First-principles data

At the r2SCAN level, trigonal AlInB2P4 [P3m1, no. 156] shows a density of 3.507 g/cm^3, a mean nearest-neighbour distance of 2.127 Å, an a-axis length of 3.578 Å, a unit-cell edge length c of 12.27 Å and a ⟨dNN⟩ (In site, 4-fold coordination) of 2.432 Å. According to LDA, CsMnCl3 [Pm-3m] (+3% biaxial strain in the (001) plane, other dimensions held) has a calculated VBM–CBM gap of 2.3 eV. According to PBEsol, Ca2Ag7AuP4 [Pm] has a DOS within ~0.4 eV of EF of 0.174 states/eV per atom. At the r2SCAN level, orthorhombic ordered Nb0.25Ta0.75B [Pmm2, no. 25] shows a mean atomic volume of 11 A^3/atom. At the MS-B86bl level, triclinic C20H18F2N2O4 [P-1, no. 2] (pressure: 1 GPa) shows a calculated VBM–CBM gap of 1.4 eV. According to r2SCAN, tetragonal Pt8Pd2CoMn [I4mm, no. 107] has a DOS within ~0.4 eV of EF of 1.044 states/eV per atom and a maximum atom-resolved spin moment of 4.020 μB. At the PBEsol level, monoclinic Ru6Mn3CrNb2 [C2/m, no. 12] shows a mean atomic volume of 14 A^3/atom. According to r2SCAN, orthorhombic W3Ta2Ge [Cmmm, no. 65] has a density of 16.73 g/cm^3, a mean nearest-neighbour distance of 2.743 Å, an a-axis length of 4.418 Å, a unit-cell parameter b of 13.30 Å, a unit-cell edge length c of 3.331 Å and a ⟨dNN⟩ (Ge site, 14-fold coordination) of 2.937 Å.